Calculated properties

r2SCAN + Landauer transport gives interstitial S at the asymmetric 52.2° grain boundary (3 -4 0)/(2 -11 10) (Σ75) in bcc Mo (site ranked 67 of 93 from the most stable by a learned potential, 0.67 solute atoms per nm²) (remark: this method missed its lab check on pure metals' clean boundaries) a specific resistance added to the clean boundary's of 0.047 fΩ m², a specific resistance of 0.991 fΩ m², a mean electron reflection probability (incident from the (3 -4 0) grain) of 54.2 %, a mean electron reflection probability (incident from the (2 -11 10) grain) of 53.5 % and a Landauer conductance per area of 0.5434 ×10¹⁵ S/m². r2SCAN + Landauer transport predicts that Ag segregated at the fcc Ir Σ5 (310)[001] symmetric tilt GB (substituting for Ir, 1.07 solute atoms per nm²) (remark: this method missed its lab check on pure metals' clean boundaries; may not be converged) has a specific resistance added to the clean boundary's of -0.004 fΩ m², a specific resistance of 0.785 fΩ m², a mean electron reflection probability of 61.6 % and a Landauer conductance per area of 0.7846 ×10¹⁵ S/m². PBEsol + Landauer transport gives F at the hcp Ru Σ7(0001) twist boundary (substituting for Ru, 2.26 solute atoms per nm²) (remark: the same calculation in r2SCAN missed its lab check on pure metals' clean boundaries; the solute changed the boundary's structure; may not be converged) a specific resistance added to the clean boundary's of 0.061 fΩ m², a specific resistance of 0.686 fΩ m², a mean electron reflection probability of 53.5 % and a Landauer conductance per area of 0.7796 ×10¹⁵ S/m². LAK + Landauer transport predicts that Ru at the Σ3 symmetric tilt GB (coherent twin, plane (112), axis [1-10]) in bcc W (substituting for W, 2.71 solute atoms per nm²) (remark: the same calculation in r2SCAN missed its lab check on pure metals' clean boundaries; the functionals differ widely on the added resistance; may not be converged) has a specific resistance added to the clean boundary's of 0.18 fΩ m², a specific resistance of 1.28 fΩ m², a mean electron reflection probability of 48.4 % and a Landauer conductance per area of 0.3776 ×10¹⁵ S/m².